DFT results

formula	case	method	Sc-O distance (bond to the leaving group) [Å]
second intermediate species formed as H₃PO₄ splits the scandium–oxygen bond of ScF₂(H₂O)-OSc(OH)₂(H₂O) (a cluster mimicking Sc₂O₃) in aqueous solution	3 further explicit waters, etchant at 1 mol/L, a path on which the metal first binds the new group; at this point: with the bond whole and a new group other than water on the metal	B3LYP-D4/C-PCM	2.345